Crystal & Symmetry & System & Functional & Density of states within about 0.4 eV of the Fermi level [states/eV per atom] \\
\hline
Pt$_5$InGe & P4/mmm & neutral platinum vacancy (V$_{\mathrm{Pt}}$) (12-fold site), 28-atom cell & r2SCAN & 0.384 \\
PdNiIn$_4$ & Fmmm & substitutional magnesium impurity at the indium site (Mg$_{\mathrm{In}}$), 1 in 16 & PBEsol & 0.448 \\
Ba$_2$Au & I4$_1$/amd & substitutional zinc impurity at the gold site (Zn$_{\mathrm{Au}}$), 1 in 8 & r2SCAN & 0.957 \\
Hf$_2$Ti$_3$C$_4$ & C2/m & - & PBEsol & 0.270 \\